DFT results

1. hydroxylated α-Al2O3(0001) (15.3 bridging OH nm⁻²), reaction O-H* + Y(MeCp)3 → O-Y(MeCp)2* + MeCpH (first ligand exchange), computational cell spanning 1.37 nm^2: r2SCAN+rVV10 Hirshfeld partial charge of the reacting Y at the TS 0.75 e, highest occupied orbital energy E_HOMO of the reacted slab (vacuum level at zero, any gaseous product desorbed) -4.83 eV, slab LUMO energy relative to vacuum after the reaction step (any gaseous product removed) -1.83 eV, outward dipole of the supercell after the reaction and removal of any gaseous by-product, minus that of the pre-reaction surface -0.89 e Å